[PBEsol (partly with r²SCAN force constants) + T-matrix] cubic boron nitride, Sb(B) center, defect charge +1, spin magnetic moment 1 μ_B (remark: not checked against measurements; the defect's scattering is probably a little low; a charged defect's resonance can depend on the cell's size; leaves out scattering by the defect's spin or reorientation; from a small supercell, whose images affect the defect strongly): lowest resonance frequency of phonon scattering from scattering phase shifts, sharp and broad resonances alike = 3.6 THz
[HSE06 (partly with r²SCAN force constants) + T-matrix] β-gallium sesquioxide (C2/m), O vacancy, threefold O site next to two tetrahedral Ga, uncharged (remark: not checked against measurements; a lower structure may have been missed; this charge state may not be the stable one): lowest resonance frequency of phonon scattering from scattering phase shifts, sharp and broad resonances alike = 3.7 THz
[PBEsol (partly with r²SCAN force constants) + T-matrix] diamond-cubic germanium (Fd-3m), Zn(i) center, charge-neutral (remark: not checked against measurements; from a small supercell, whose images affect the defect strongly; the host's gap nearly or wholly closes in this functional; sensitive to a small gap between the defect's levels): lowest resonance frequency of phonon scattering from scattering phase shifts, sharp and broad resonances alike = 1.6 THz
[PBEsol (partly with r²SCAN force constants) + T-matrix] zinc-blende aluminium arsenide, W(Al) center, +1 charge state with 2 unpaired e⁻ (remark: not checked against measurements; the defect's scattering is probably a little low; a charged defect's resonance can depend on the cell's size; leaves out scattering by the defect's spin or reorientation): lowest resonance frequency of phonon scattering from scattering phase shifts, sharp and broad resonances alike = 1.9 THz
[HSE06 (partly with r²SCAN force constants) + T-matrix] zinc-blende ZnSe (F-43m), Ge on Zn's site, neutral (remark: not checked against measurements; from a small supercell, whose images affect the defect strongly): lowest resonance frequency of phonon scattering from scattering phase shifts, sharp and broad resonances alike = 1.2 THz
[r²SCAN + T-matrix] beta-carborundum, Sc(C) center, charge state +1, Sc relaxed off-center, resembling an interstitial–vacancy pair (remark: not checked against measurements; the defect's scattering is probably a little low; a charged defect's resonance can depend on the cell's size): lowest resonance frequency of phonon scattering from scattering phase shifts, sharp and broad resonances alike = 6.4 THz
[HSE06 (partly with r²SCAN force constants) + T-matrix] wurtzite ZnO (P63mc), F on O's site, charge +1 (remark: not checked against measurements; the defect's scattering is probably a little low; a charged defect's resonance can depend on the cell's size): lowest resonance frequency of phonon scattering from scattering phase shifts, sharp and broad resonances alike = 2.9 THz
[PBEsol (partly with r²SCAN force constants) + T-matrix] ZnInGaO4 (R3m), Fe on Zn's site, ordered model, charge +1, 5 unpaired electrons (remark: not checked against measurements; the defect's scattering is probably a little low; a charged defect's resonance can depend on the cell's size; leaves out scattering by the defect's spin or reorientation; the real, disordered material conducts heat much less well): lowest resonance frequency of phonon scattering from scattering phase shifts, sharp and broad resonances alike = 4.6 THz
[HSE06 (partly with r²SCAN force constants) + T-matrix] C (carbon) (Fd-3m), Co(C) center, -2 charge state with 3 unpaired e⁻ (remark: not checked against measurements; leaves out scattering by the defect's spin or reorientation; from a small supercell, whose images affect the defect strongly): lowest resonance frequency of phonon scattering from scattering phase shifts, sharp and broad resonances alike = 8.3 THz
[HSE06 (partly with r²SCAN force constants) + T-matrix] alpha-Al2O3 (R-3c), Hf on Al's site, charge -1 (remark: not checked against measurements; the defect's scattering is probably a little low; a charged defect's resonance can depend on the cell's size): lowest resonance frequency of phonon scattering from scattering phase shifts, sharp and broad resonances alike = 3.5 THz
[r²SCAN + T-matrix] rutile tin(IV) oxide, C(O) center, defect charge -1, spin magnetic moment 1 μ_B (remark: not checked against measurements; the defect's scattering is probably a little low; a charged defect's resonance can depend on the cell's size; leaves out scattering by the defect's spin or reorientation): lowest resonance frequency of phonon scattering from scattering phase shifts, sharp and broad resonances alike = 4.7 THz
[r²SCAN + T-matrix] MgO (magnesium monoxide) (Fm-3m), Y(Mg) center, q = +1 (remark: not checked against measurements; the defect's scattering is probably a little low; a charged defect's resonance can depend on the cell's size): lowest resonance frequency of phonon scattering from scattering phase shifts, sharp and broad resonances alike = 5.6 THz